First-principles data

Formula  Space group  System  Theory  Remark  Result
amorphous In-Ga-Zn oxide (In:Ga:Zn = 10:1:1)  -  O atom (neighbours In at 2.11 Å (which has 5 O), In at 2.12 Å (6 O), In at 2.14 Å (6 O); 2.59 Å from the defect) at interstitial H (charge -1; as H on metal; nearest metals Zn at 1.8 Å, In at 2.0 Å, In at 2.1 Å, Zn at 3.2 Å and In at 3.3 Å)  LAK on r2SCAN geometries  such values missed their lab check; a learned potential made the glass; usually not the lowest form at this charge  nuclear quadrupole coupling constant C_Q of ¹⁷O 2.84 MHz; ηQ 0.78
wurtzite GaN  P63mc  Al on Ga's site next to interstitial H, charge -1, atom: Ga with 1 H at 1.84 Å and 4 N at 1.97 to 2.03 Å, 1.8 Å from the defect  PBEsol ΔSCF on r2SCAN geometries  such values missed their lab check, which had only other elements  change in gallium 2p binding energy from its perfect-crystal value -0.68 eV
clean Ru(0001)  -  reaction [C2H3O2]* + Hf(OtBu)4 → OtBu* + [C2H3O2]Hf(OtBu)3* (Hf(OtBu)4 = tetrakis(tert-butoxo)hafnium) at a full inhibitor layer of acetic acid (bound by AcOH → C2H3O2* + ½ H2; 7.6 per nm²), less one molecule per cell,, 1.57 nm² supercell, gas pressure 10 Pa  transition-state theory on optB88-vdW//r2SCAN+rVV10  not checked against measurements; from a constrained structure, not a true saddle; its electronic state is in doubt; with estimated vibrations  log10 of the forward rate constant from the adsorbed state (s⁻¹) at 250 °C -32.8
tBuCOOH adsorbed on α-cristobalite SiO2(101) with 4.9 single silanols per nm²  -  molecular adsorption, coverage 0.61 nm⁻²  r2SCAN+rVV10  -  net charge of the adsorbed species by Bader partitioning 0.02 e; change in vacuum level on adsorption -0.32 eV
S in place of one W atom 4.4 Å below the W(110) surface  -  -  rev-vdW-DF2  -  height of the sulfur atom over the uppermost atoms of the pristine surface -4.79 angstrom; off-site displacement of S 0.49 angstrom; nearest S–W separation 2.45 angstrom; Bader charge on S -0.88 e; maximum relaxation distance of any host atom 0.06 angstrom
bare NiAl(110)  -  surface Ni atom (bonded to 6 Al and 4 Ni, and to C of the adsorbate; 0.1 Å below the adsorbate-free surface's top heavy atom; one of 2 alike) beside reacted InMe3 (split into C2H6In (on Al and Ni) and CH3 (on Al and Ni)), coverage 1.08 per nm²  r2SCAN ΔSCF on r2SCAN+rVV10 geometries  its lab check passed, but had no case like this; other products may be lower  EB(Ni 2p3/2) (EF = 0, calibrated to one experimental line) 852.60 eV; nickel 2p3/2 core-electron binding energy shift (ΔCEBE) from the same level in the substrate -0.27 eV; Ni 2p3/2 XPS shift due to initial-state effects, measured from the substrate's own peak -0.20 eV; final-state term of ΔEB(Ni 2p3/2) relative to the substrate peak -0.07 eV
the reaction Ru(CH3C(CH)C(CH2)CH3)(CO)3* → Ru(CO)3* + CH3C(CH)C(CH2)CH3* on Ru/Si-terminated CsCl-type RuSi(110)  -  -  harmonic transition-state theory on rev-vdW-DF2  this method missed its lab check on barriers; the barrier may be too low, as DFT didn't follow the whole path  log10 of the forward rate constant in s⁻¹ at 200 °C 8.4; log10 of the forward rate constant in s⁻¹ at 300 °C 9.2; log10 of the forward rate constant in s⁻¹ at 400 °C 9.8; log10 of the backward rate constant in site⁻¹ s⁻¹ at 300 °C and unit coverages 5.8
substrate-free HfO2 film 2 cation layers thick, cut parallel to the (100) plane of the cubic Fm-3m crystal  -  clean slab with symmetry constraints  r2SCAN+rVV10  not checked against measurements; keeps its phase only while its symmetry is held  vertical distance from cation layer 1 to cation layer 2, counted from the surface and averaged over the upper and lower faces 2.525 angstrom
polar orthorhombic (Pca21) HfO2 with Mg on 3.12% of the cation sites and compensating vacancies on 1.56% of the O sites  -  (001) film, in-plane biaxial strain +2%, a single quasi-random Hf31MgO63 configuration  r2SCAN+rVV10  -  average QTAIM atomic charge of Mg 1.77 e; average QTAIM atomic charge of Hf 2.73 e; average QTAIM atomic charge of O -1.37 e
fourth transition state in the aqueous cleavage of the Si-N bond of Si(NH2)2(OH)-NHSiH3 (a cluster model of silicon nitride) by HF with H3O⁺  -  3 further explicit waters, etchant at 1 mol/L, its parts already together, associative path; at this point: 3 H transfers  ωB97M-V/SMD//B3LYP-D4  -  Wiberg bond order (WBO) of the silicon–nitrogen bond to the leaving group 0.61; IAO atomic charge at the Si centre 1.80 e; IAO charge q(N) of the leaving atom -1.16 e
gaseous [BaEt2]2  -  -  PBE0-D3(BJ)  -  r_min(Ba–C), centre to ligand 2.766 angstrom; r_max(Ba–C), central atom to ligand 2.880 angstrom; intrinsic atomic orbital (IAO) charge of the central Ba atom 1.87 e; q(Ba) of the central atom from Bader analysis 1.39 e; separation of the two central atoms 3.089 angstrom
decomposition Ni(CH2CHCH2)2* → Ni(CH2CHCH2)(CH2CHCH)* + H* over Ni-terminated δ-Ni2Si(100), indexed with b < a < c  -  -  harmonic transition-state theory on optB88-vdW//rev-vdW-DF2  the same calculation in rev-vdW-DF2 missed its lab check on barriers  log10 of the forward rate constant in s⁻¹ at 200 °C 7.6; log10 of the forward rate constant in s⁻¹ at 300 °C 8.6; log10 of the forward rate constant in s⁻¹ at 400 °C 9.3; log10 of the backward rate constant in site⁻¹ s⁻¹ at 300 °C and unit coverages 8.7; log₁₀ of the surface reaction probability per collision from the gas phase at 300 °C 0.0